Calculated properties

Within PBEsol ΔSCF on r2SCAN+rVV10 geometries, a surface Cu atom (bonded to 8 Cu, and to O of the adsorbate; 0.1 Å above the adsorbate-free surface's top heavy atom; one of 2 alike) beside intact adsorbed hexafluoroacetylacetone (enol) on clean Cu(100) (coverage = 0.99/nm2) (remark: its lab check passed, but had no case like this) is found to have a core-level Cu 2p3/2 binding energy (from the Fermi level, calibrated to one measured line) of 932.34 eV and a core-level Cu 2p3/2 binding-energy shift (relative to the substrate's own line) of -0.47 eV.